First-principles data

HSEsol predicts that O48PbSr7Ta16 (space group #8) has a computed electronic band gap of 4.2 eV.